Computed values

crystal & space group & case & functional & remark & result \\
\hline
unsupported 6-cation-layer Hf$_{0.5}$Zr$_{0.5}$O$_{2}$ (100) slab cleaved from the antipolar Pbca phase & - & indexing cell 10.0 × 5.2 × 5.1 Å, Hf–Zr alternating-plane order, faces terminated with 1 × (2 N in place of 3 O) each per 27 Å² cell & LDA on r2SCAN+rVV10 geometries & not checked against measurements & surface energy (mean of both faces, relative to the crystal and free NH3 and H2O at 0 K) 5.07 J m⁻²; energy measured from bulk monoclinic (P21/c) and reservoirs of free NH$_{3}$ and H$_{2}$O at 0 K 1424.6 meV per cation; energy of the uncleaved crystal above the bulk monoclinic phase (space group P21/c) 26.8 meV per cation; unsigned vacuum potential jump ΔV$_{vac}$ between opposite faces 1.23 eV \\
amorphous InGaO_x (In/Ga = 1/2) & - & In atom (bonded to 5 O and 1 H; to 6 O without the defect; 2.32 Å from the defect) at an O vacancy holding one H (charge +1; as H on metal; the missing O was bonded to 2 In and 1 Ga; nearest metals Ga at 1.7 Å, In at 2.1 Å, In at 2.3 Å, Ga at 3.4 Å and Ga at 3.5 Å) & LAK on r2SCAN geometries & such values missed their lab check, which had only other elements; a learned potential made the glass & C_Q(¹¹⁵In) 322 MHz \\
amorphous In-Zn oxide (In:Zn = 1:5) & - & O atom (bonded to 3 Zn; 1.62 Å from the defect) at interstitial H (charge -1; as a hydroxyl; nearest metals Zn at 2.5 Å, Zn at 2.5 Å, Zn at 2.5 Å, Zn at 2.6 Å and Zn at 3.1 Å) & DFT (r2SCAN) & not checked against measurements; a learned potential made the glass; it may ionize in a larger cell; metals trap two of the electrons, and in HSE06 such forms are almost never as stable as charge +1; without the cell's charged background, about 0.2 eV higher per unit of positive charge; with the core hole its sign may differ & initial-state O 1s core-level binding energy shift relative to the O average in the defect-free film -0.56 eV; initial-state chemical shift of the O 1s XPS binding energy from the same atom's defect-free value 0.12 eV \\
monoclinic HfO$_{2}$ & P2$_{1}$/c & V$_\text{O}$–Ti$_\text{Hf}$ complex, most stable geometry for each charge state & DD-r2SCAN & not checked against measurements & relaxation volume at charge +2, Fermi level at the top of the valence band -5.8 Å³; charge-state +2 relaxation volume, Fermi level pinned to the conduction band edge -3.3 Å³; strain derivative of the defect formation energy, dE_f/dε, for biaxial tension in the (001) plane, q = +2, E$_{F}$ at the VBM 121 meV/%; slope of defect formation energy vs. tensile strain, uniaxial stress along [100], charge +2, Fermi level at the valence band edge 74 meV/% \\
cleavage of CH$_{3}$C(CH$_{3}$)NCCH$_{3}$* into CH$_{3}$C(CH$_{2}$)NCCH$_{3}$* and H* on the Al/Cu-terminated (101) surface of θ-phase CuAl$_{2}$ & - & - & harmonic transition-state theory on rev-vdW-DF2 & this method missed its lab check on barriers & log10 of the forward rate constant in s⁻¹ at 200 °C 5.0; log10 of the forward rate constant in s⁻¹ at 300 °C 6.3; log10 of the forward rate constant in s⁻¹ at 400 °C 7.3; log₁₀(k_−1/s⁻¹), reverse step, per site with θ = 1 for each reacting adsorbate, T = 300 °C 6.7 \\
coherently strained Al$_{0.25}$Ga$_{0.75}$N on GaN(0001) & - & Ga atom (bonded to 4 N at 1.93 to 1.96 Å; 2.4 Å from the defect's centre; 3.5 Å into the GaN from the interface at the Ga face (0001) of GaN) at interstitial H (charge +1; 5.0 Å into the GaN from the interface at the Ga face (0001) of GaN) in a stack & PBEsol ΔSCF on HSE06 geometries & atoms' shifts narrowly missed their lab check; one small model of the interface; the alloy is an ordered stand-in & E$_{B}$(Ga 2p) − ⟨E$_{B}$⟩(Ga 2p inside defect-free GaN) 0.38 eV; Ga 2p ΔBE (initial-state part, ref. mean BE inside GaN without the defect) 0.38 eV; Ga 2p core-level shift due to final-state screening, measured from the interior average of the GaN with the defect absent 0.00 eV \\
W & Im$\bar{3}$m & V randomly substituted for W, c = 25.0/100 per lattice site & DFT (PBEsol) & - & ρ$_{calc}$ 16.8 g/cm^3; volume dilatation referred to a perfect lattice of as many sites (uncertain by no less than 0.5 percentage points) -4.0 % \\
O/Al(100) at a coverage of 0.8 atoms/nm² & - & recoil ejection of O from the surface, 9.129 eV O recoil perpendicular to and away from the surface, outermost site, 3 O–Al surface bonds, cell area 1.27 nm², 0 K, one run & r2SCAN molecular dynamics & - & ΔPE at 61.21 fs 7.68 eV \\
uncoated RuAl(110) substrate & - & ordered monolayer of the carboxylic acid C11H5F17O2 (R-COOH → RCOO* + ½ H2, R = 1H,1H,2H,2H-perfluorodecyl), 2.66 × 10¹⁴ molecules/cm², 1 per cell & BEEF-vdW on rev-vdW-DF2 geometries & not checked against measurements; r2SCAN+rVV10's magnetism here may be an artefact & reaction energy per molecule relative to the uncoated surface and gas-phase molecules (negative = favorable) -1.91 eV; substrate workfunction (WF) before SAM deposition 4.91 eV \\
zinc-blende InSb & F$\bar{4}$3m & Pd$_\text{i}$ center, Δμ$_{i}$ = 0 for all elements, relative to the elemental phases & r2SCAN+rVV10 with HSE06 band edges & an unsure finite-size correction; a lower state may be missing; not checked against measurements & defect formation enthalpy with the Fermi energy at midgap 0.45 eV; most stable charge state with the Fermi level at midgap 0.00 e \\
AsGaIn≡As• centre near the interface of Al$_{2}$O$_{3}$ on As-terminated In$_{0.5}$Ga$_{0.5}$As(001) & - & 1.4 Å into the In0.5Ga0.5As from interface 2, the lower As-terminated (001) face of In0.5Ga0.5As against Al2O3, total charge 0, reaction: As• + HF → As-F + H & DFT (r2SCAN) & one path at one site in one model; not checked against measurements & ΔE$_{rxn}$ (separated reactants → separated products) 1.91 eV \\
NiCl$_{2}$(10$\bar{1}$4) slab with one more NiCl$_{2}$ unit & - & reaction Ni* + 2 Cl* + 2 C2H6(g) → Ni(C2H5)2(g) + 2 HCl(g) at the added Ni atom (originally bonded to 4 Cl), 1.44 nm² surface cell & rev-vdW-DF2//r2SCAN+rVV10 & r2SCAN+rVV10 missed its lab check on which materials etch & overall reaction energy, normalised to the number of atoms removed 3.43 eV \\
single adatom of Au at a step of type A (square microfacet) on Zn(0001) & - & - & RPBE & the same calculation in r2SCAN+rVV10 missed its lab check on barriers; probably depends on the cell's size & step-down diffusion barrier via atomic exchange, relative to the upper-edge site 0.037 eV; Ehrlich–Schwoebel barrier for exchange (step-descent saddle energy minus terrace saddle energy) -0.130 eV \\
2H-AlN & - & Mg$_\text{Al}$–C$_\text{N}$ complex, most stable geometry for each charge state & hybrid DFT (HSE06) & the spin is unsure; not checked against measurements & E(0/-) - E$_{VBM}$ 1.26 eV; linear pressure coefficient of ε(0/-1) − E$_{VBM}$ 0 meV/GPa; pressure coefficient of the energy separation from the (0/-1) level up to the CBM 44 meV/GPa \\
conversion of surface-bound HCHO to surface-bound CH$_{2}$ and one O adatom on Ru(0001) with acac preadsorbed at an areal density of 2.5 nm⁻² & - & 1.59 nm² cell, acac: acetylacetonate & r2SCAN+rVV10//rev-vdW-DF2 & the same calculation in rev-vdW-DF2 missed its lab check on clean surfaces' barriers; the barrier may be too high, as the path starts above the reactants' lowest state & energy barrier for the surface reaction from the adsorbed initial state 0.96 eV; E$_{a}$,rev (from separately adsorbed products) 2.06 eV \\
thermal (non-plasma) ALD of MoSi$_{2}$ on the Mo/Si-terminated tetragonal MoSi$_{2}$(110) surface, MoCl$_{4}$ first, then SiH$_{3}$Cl & - & doses: 10 Pa for 2 s then 100 Pa for 10 s, with 5 s purges & a mean-field microkinetic model on optB88-vdW//rev-vdW-DF2 (worse than guessing on published processes) & this model missed its lab check; some by-products' volatility is assumed; self-limited growth; the amount may depend on the film's assumed reach & net growth per cycle of molybdenum at a deposition temperature of 300 °C 21 atoms/nm²; net growth per cycle of silicon at a deposition temperature of 300 °C 41 atoms/nm²; net growth per cycle of molybdenum at a deposition temperature of 400 °C 27 atoms/nm²; net growth per cycle of silicon at a deposition temperature of 400 °C 53 atoms/nm² \\
gas-phase NbHCl$_{4}$···BH$_{3}$ adduct formed prior to ligand exchange to NbH$_{2}$Cl$_{3}$ and BH$_{2}$Cl & - & singlet state & PBE0-D3(BJ)//ωB97X-D3(BJ) & not checked against measurements & enthalpy change from the free reactants at 298 K -137.1 kJ mol⁻¹ \\
inverse spinel SnZn$_{2}$O$_{4}$ & P4$_{1}$22 & Pd$_\text{Zn}$ center, substitutional 4a site bonded to 6 O, mean bond length at the site 2.13 Å, atoms exchanged with the pure elemental phases & rev-vdW-DF2 with HSE06 band edges & not checked against measurements & defect formation enthalpy with the Fermi energy at midgap 2.04 eV; most stable charge state with the Fermi level at midgap 2 e \\
amorphous GaZnO_x (Ga/Zn = 2/1) & - & Ga atom (bonded to 4 O; 2.81 Å from the defect) at an O vacancy (charge 0; the missing O was bonded to 3 Ga; nearest metals Ga at 1.4 Å, Ga at 1.5 Å, Ga at 2.8 Å, Ga at 3.4 Å and Ga at 3.6 Å) & DFT (r2SCAN) & such values missed their lab check; a learned potential made the glass; includes a lasting rearrangement of the glass & ⁷¹Ga C_Q 16.9 MHz; quadrupole asymmetry parameter η 0.51 \\
SiH2Cl2 adsorbed on Si-terminated C54-TiSi2(111) precovered with 3.9 (Cp) per nm² & - & surface cell area 1.82 nm² & r2SCAN+rVV10//rev-vdW-DF2 & the same calculation in rev-vdW-DF2 missed its lab check on clean surfaces; an adsorbed state may be short-lived; the layer has a lower arrangement that the search missed; the clean surface's cell may differ in width; it binds differently on the clean surface & ΔΔE_ads vs. clean surface (positive = weaker binding) 0.10 eV \\
amorphous SiO2 with 2.1 OSiMe3 and 2.1 OH per nm² & - & C atom (in C5H9N2, which has no bond to the surface; bonded to H and 2 N) of reacted 1,3-dimethylimidazol-2-ylidene (turned into C5H9N2 (with H from the slab, with no bond to the surface)), coverage 0.69 per nm² & PBEsol ΔSCF on r2SCAN+rVV10 geometries & not checked against measurements; one small patch, and a learned potential made the glass; the surface is metastable, as it has a lower form; other products may be lower & C 1s binding energy shift with respect to the C atom bonded to 2 N in IMe vapour 2.02 eV \\
hexagonal La2O3 & P-3m1 & Sc on La's site, charge -1, spin 1/2, about Cs symmetry, nucleus: La with 7 O at 2.39 to 2.84 Å, 3.75 Å from the atom with the most spin, mean of 2 alike & DD-PBE0 on HSE06 geometries & the cell is far too small for this state & spin-up minus spin-down electron count in the atom's Voronoi cell 0.092 electrons \\
gaseous BeF & - & name: beryllium monofluoride & binary-encounter-Bethe (BEB) theory on G0W0 levels//ωB97X-D3(BJ) & not checked against measurements & electron-impact total ionization cross section (TICS) at 10 eV 0.106 Å²; electron-impact total ionization cross section (TICS) at 12 eV 0.346 Å²; electron-impact total ionization cross section (TICS) at 15 eV 0.644 Å²; electron-impact total ionization cross section (TICS) at 20 eV 1.26 Å²; electron-impact total ionization cross section (TICS) at 30 eV 2.15 Å²; electron-impact total ionization cross section (TICS) at 50 eV 2.87 Å² \\
the reaction SiH4* → SiH3* + H* on Mo(321) precovered with 5.4 Si per nm² & - & 1.11 nm² cell & r2SCAN+rVV10//rev-vdW-DF2 & the same calculation in rev-vdW-DF2 missed its lab check on clean surfaces' barriers; an adsorbed state may be short-lived & E$_{a}$,rev (from separately adsorbed products) 1.10 eV \\